| compound | space group | case | method | remark | result |
|---|---|---|---|---|---|
| monoclinic ZrO2 | P21/c | Co on Zr's site, charge 0, spin 5/2, about C1 symmetry, nucleus: O with 1 Co at 2.07 Å and 3 Zr at 2.16 to 2.28 Å, 2.07 Å from the atom with the most spin | DD-PBE0 on HSE06 geometries | - | isotropic ¹⁷O hyperfine coupling a -9.06 MHz; axial ¹⁷O hyperfine coupling b (A∥ = a + 2b) -3.23 MHz; quadrupole coupling eQVzz/h of ¹⁷O -1.60 MHz; net spin on the atom (in its Voronoi cell) 0.123 electrons |
| sapphire (aluminium oxide) | - | Ga–F complex (Ga_Al–F_O), charge 0, spin 1/2, about C1 symmetry, nucleus: O with 3 Al at 1.85 to 1.98 Å and 1 Ga at 2.02 Å, 2.02 Å from the atom with the most spin | r2SCAN on HSE06 geometries | this charge is never the stable one; in a test radical the isotropic part was over 25% off the all-electron value | isotropic ¹⁷O hyperfine coupling a -13.8 MHz; axial ¹⁷O hyperfine coupling b (A∥ = a + 2b) -2.36 MHz |
| baddeleyite-type hafnium dioxide | - | Nb–F complex (Nb_Hf–F_O), charge 0, spin 1, on the O site with 3 Hf at a mean 2.08 Å, about C1 symmetry, nucleus: O with 3 Hf at 2.13 to 2.21 Å and 1 Nb at 2.20 Å, 2.2 Å from the atom with the most spin | PBEsol on HSE06 geometries | - | isotropic ¹⁷O hyperfine coupling a 2.02 MHz; axial ¹⁷O hyperfine coupling b (A∥ = a + 2b) -1.96 MHz; quadrupole coupling eQVzz/h of ¹⁷O -0.75 MHz; net spin on the atom (in its Voronoi cell) 0.072 electrons |